DFT results

1. Ta₂GaC MAX phase, pressurized to 8 GPa: DFT (PBEsol) density of states within about 0.2 eV of the Fermi energy 0.357 states/eV per atom
2. In₂AlP₃ (space group C2/m): DFT (LDA) density of states within about 0.2 eV of the Fermi energy 0.320 states/eV per atom